DFT results

formula, system, theory, remark, result
gas-phase protolysis Pt(MeCp)(CH3)3 + HN(CH3)2 → Pt(N(CH3)2)(MeCp)(CH3)2 + CH4, -, PW6B95-D3(BJ)//ωB97X-D3(BJ), the same calculation in ωB97M-V missed its lab check on transition metals' reaction enthalpies, enthalpy of reaction at 298 K 16.9 kJ/mol
"Cl–Ca pair (neutral atoms, isolated)", "energies in the center-of-mass system, collision at zero impact parameter, lowest state found", scalar-relativistic LDA, not checked against measurements, apsis of the collision at 1 eV 1.711 Å; apsis of the collision at 3 eV 1.646 Å; apsis of the collision at 10 eV 1.489 Å; apsis of the collision at 30 eV 1.251 Å; apsis of the collision at 100 eV 0.952 Å; apsis of the collision at 300 eV 0.709 Å